Simulation summary

WC gives ordered Cd<sub>0.25</sub>Zn<sub>0.75</sub>S<sub>0.75</sub>Se<sub>0.25</sub> (#156) an atomic volume of 21.6 A^3/atom.

DFT-r2SCAN gives AgPtAu6 (I4/mmm) (+2.25% biaxial strain in the (110) plane, other dimensions held) (remark: doubtful) a density of states within about 0.2 eV of the Fermi energy of 0.295 states/eV per atom and a strain-induced change in total energy of 16.75 meV/atom.